Calculated properties

Si3H8 adsorbed on Si0.5Ge0.5(100)-(2×1), with one Cl on each dimer atom (1.22 nm² cell) was studied in transition-state theory on HSE06-D3(BJ)//r2SCAN+rVV10 (remark: not checked against measurements; one random arrangement of the alloy), where its log10 of the molecular desorption rate constant in s⁻¹ at 150 °C equals 12.3. Within transition-state theory on rev-vdW-DF2//r2SCAN+rVV10, H2 adsorbed on a full inhibitor layer of 1,3-dimethylimidazol-2-ylidene (bound by IMe → C5H7N2* + ½ H2; 3.4 per nm²) on clean (110) facet of W (A = 1.48 nm² per cell) (remark: r2SCAN+rVV10 missed its lab check on layers' densities and losses) is found to have a log10 of the molecular desorption rate constant in s⁻¹ at 150 °C of 12.6, a log10 of the molecular desorption rate constant in s⁻¹ at 250 °C of 12.6, a log10 of the molecular desorption rate constant in s⁻¹ at 350 °C of 12.5 and a log10 of the molecular desorption rate constant in s⁻¹ at 450 °C of 12.4. Within transition-state theory on r2SCAN+rVV10, bis(ethylcyclopentadienyl)ruthenium adsorbed on a full inhibitor layer of p-toluidine (bound by toluidine → C7H8N* + ½ H2; 4.0 per nm²) on clean (111) facet of Cu (A = 1.48 nm² per cell) (remark: not checked against measurements; with estimated vibrations) is found to have a log10 of the molecular desorption rate constant in s⁻¹ at 150 °C of 12.0. Within transition-state theory on HSE06-D3(BJ)//r2SCAN+rVV10, (ethylcyclopentadienyl)(pyrrolyl)ruthenium adsorbed on a full inhibitor layer of (dimethylamino)trimethylsilane (bound by SiMe3(NMe2) + H* → SiC3H9* + C2H7N; 2.8 per nm²) on a-SiO₂ with a surface OH coverage of 4.1 per nm² (A = 1.45 nm² per cell) (remark: not checked against measurements; one patch of a glass that a learned potential made; the slab has a lower form; with estimated vibrations) is found to have a log10 of the molecular desorption rate constant in s⁻¹ at 150 °C of 11.2 and a log10 of the molecular desorption rate constant in s⁻¹ at 250 °C of 12.5.